Compound	Space group	Functional	Formation energy from the elements [eV atom⁻¹]
TlCs₂AsF₆	Fm3̄m	r2SCAN	-2.5
CsGaO2	Cmce	r2SCAN	-2.0